Calculated properties

M'-yttrium tantalate, biaxial ε<sub>∥</sub> = +3%, (100) plane by PBEsol → CBM effective mass 1.87 m0
ordered GaP<sub>0.25</sub>As<sub>0.75</sub> (Amm2, No. 38) by GFN1-xTB (tight binding) → mean atomic volume 23.6 Å³ per atom
HfTi2VO8 (Pmmm) by PBEsol (remark: doubtful) → N(E) within ~0.4 eV of E<sub>F</sub> 0.252 states/eV per atom, spin polarisation near the Fermi level 93.48 %
Ir2CoPtAl4 (Cmmm) by PBEsol → ΔE<sub>f</sub> -0.85 eV/atom